[r²SCAN] Al1 Fe1 Ir1 Ta1 (space group No. 216): formation energy from the elements = -0.59 eV atom⁻¹
[r2SCAN+SOC] Ag1 Au1 Ba2 Sb2 (space group No. 7) (remark: doubtful: it includes the strain energy of another functional's geometry): formation energy from the elements = -0.96 eV atom⁻¹
[HSE06] Mo2 V1 (space group No. 139): formation energy from the elements = -0.15 eV atom⁻¹
[r²SCAN] Au1 In1 S2 (space group No. 115): formation energy from the elements = -0.39 eV atom⁻¹
[PET-OMat-S (machine-learned potential)] Au4 Pt4 Rh1 (space group No. 139): formation energy from the elements = 0.06 eV atom⁻¹
[HSE06] Al1 Au2 In1 Se4 (space group No. 82) (remark: doubtful: it includes the strain energy of another functional's geometry): formation energy from the elements = -0.50 eV atom⁻¹
[r²SCAN] Co1 Rh4 Ti5 (space group No. 123): formation energy from the elements = -0.68 eV atom⁻¹
[LDA] Fe1 Ni4 (space group No. 71) (remark: doubtful: it includes the strain energy of another functional's geometry): formation energy from the elements = 0.00 eV atom⁻¹
[PET-OMat-S (machine-learned potential)] Al1 Au2 Ce1 (space group No. 225): formation energy from the elements = -0.61 eV atom⁻¹
[HSE06] Br2 I1 Li1 (space group No. 194): formation energy from the elements = -0.91 eV atom⁻¹
[MS1] Sc1 Si4 Ti1 Zr4 (space group No. 83): formation energy from the elements = -0.78 eV atom⁻¹
[PBEsol] Hf3ZrCN3 (space group I4mm): formation energy from the elements = -1.71 eV atom⁻¹
[r2SCAN+rVV10] Sn3PbCl4I4 (space group P1): formation energy from the elements = -1.04 eV atom⁻¹
[HSE06] Au1 Mg1 Sr2 (space group No. 38) (remark: doubtful: it includes the strain energy of another functional's geometry): formation energy from the elements = -0.38 eV atom⁻¹
[HSE06] C2 Si1 Zr1 (space group No. 186): formation energy from the elements = -0.02 eV atom⁻¹
[rVV10] Ge1 Sb4 Se7 (space group No. 164): formation energy from the elements = -0.26 eV atom⁻¹
[HSE06] Ag4 La1 Te8 Y3 (space group No. 1): formation energy from the elements = -1.15 eV atom⁻¹
[MS-PBEl] Al1 As2 Ga3 N2 (space group No. 8): formation energy from the elements = -0.16 eV atom⁻¹
[PBEsol] thortveitite-type Sc2Ge2O7 (space group C2/m): formation energy from the elements = -2.63 eV atom⁻¹
[PBEsol] In2 P1 Sb1 (space group No. 160): formation energy from the elements = -0.08 eV atom⁻¹
[PET-OMat-S (machine-learned potential)] Ag4 Cu1 (space group No. 139): formation energy from the elements = 0.04 eV atom⁻¹
[AM05] Cu3 Pd1 (space group No. 25): formation energy from the elements = -0.06 eV atom⁻¹
[HSE06] La2Pt3Si (space group Pmm2): formation energy from the elements = -1.23 eV atom⁻¹
[SG4] Cd3 Hg5 S6 Se2 (space group No. 156): formation energy from the elements = -0.29 eV atom⁻¹
[HSE06] Ga3 P3 Se2 Te4 (space group No. 2): formation energy from the elements = 0.10 eV atom⁻¹
[vdW-DF-C09] Ga2 Mg1 Zr1 (space group No. 123): formation energy from the elements = -0.48 eV atom⁻¹
[vdW-DF] C3 Mo1 Si2 (space group No. 156): formation energy from the elements = 0.05 eV atom⁻¹
[PBEsol] Co2 Fe1 Sb1 (space group No. 139): formation energy from the elements = 0.03 eV atom⁻¹
[PBEsol] Ga3 V1 Zn3 (space group No. 166): formation energy from the elements = -0.13 eV atom⁻¹
[AM05+SOC] Pd1 Sr1 Te1 (space group No. 187): formation energy from the elements = -1.10 eV atom⁻¹
[vdW-DF-cx] InGaSc4N6 (space group Cm) (remark: doubtful: it includes the strain energy of another functional's geometry): formation energy from the elements = -1.53 eV atom⁻¹
[PET-OMat-S (machine-learned potential)] C4 Mo1 Si2 W1 (space group No. 156): formation energy from the elements = 0.18 eV atom⁻¹